DFT results

formula; space group; functional; result
Li2InGaS4; I-4; DFT-PBEsol; "C33 60.90 GPa; C44 28.69 GPa; Poisson's ratio (Voigt–Reuss–Hill average) 0.311; longitudinal acoustic velocity (polycrystalline average) 4.590 km/s; transverse wave speed cT in a polycrystalline solid 2.402 km/s; elastic-constant Debye temperature TD 289.8 K"
CdCl₆CrTl; P312, #149; DFT-PBEsol; "C33 20.35 GPa; C44 8.75 GPa; largest atomic spin magnetic moment 2.725 μ_B; Poisson's ratio (Voigt–Reuss–Hill average) 0.338; longitudinal acoustic velocity (polycrystalline average) 2.879 km/s; transverse wave speed cT in a polycrystalline solid 1.426 km/s"
CdMg₅SSe₅; P31m, #157; DFT-r2SCAN; "C33 81.64 GPa; C44 15.88 GPa; Cd₆SSe₅–Mg₆SSe₅ mixing energy (P31m endmembers as reference) 3.321 meV/atom; Poisson's ratio (Voigt–Reuss–Hill average) 0.348; longitudinal acoustic velocity (polycrystalline average) 4.630 km/s; transverse wave speed cT in a polycrystalline solid 2.234 km/s"
Co₃Mo₄; P6/mmm, #191; DFT (LDA); "C33 637.2 GPa; C44 116.0 GPa; Poisson's ratio (Voigt–Reuss–Hill average) 0.314"
Ni₂Se₃; R3̄c, #167; DFT-PBEsol; "C33 113.1 GPa; C44 36.37 GPa; Poisson's ratio (Voigt–Reuss–Hill average) 0.365; longitudinal acoustic velocity (polycrystalline average) 4.721 km/s; transverse wave speed cT in a polycrystalline solid 2.176 km/s; elastic-constant Debye temperature TD 285.4 K"
Co₄Ge₆Hf; I4̄2m, #121; DFT-PBEsol; "C33 282.0 GPa; C44 73.67 GPa; Poisson's ratio (Voigt–Reuss–Hill average) 0.320; longitudinal acoustic velocity (polycrystalline average) 5.237 km/s; transverse wave speed cT in a polycrystalline solid 2.696 km/s; elastic-constant Debye temperature TD 369.1 K"
FeGaZr₄; P4/mcc, #124; DFT-PBEsol; "C33 147.9 GPa; C44 15.88 GPa; Poisson's ratio (Voigt–Reuss–Hill average) 0.419; longitudinal acoustic velocity (polycrystalline average) 4.395 km/s; transverse wave speed cT in a polycrystalline solid 1.642 km/s; elastic-constant Debye temperature TD 208.2 K"
KGeO6I; P312; DFT-PBEsol; "C33 51.30 GPa; C44 15.45 GPa; Poisson's ratio (Voigt–Reuss–Hill average) 0.279; longitudinal acoustic velocity (polycrystalline average) 4.883 km/s; transverse wave speed cT in a polycrystalline solid 2.703 km/s; elastic-constant Debye temperature TD 365.2 K"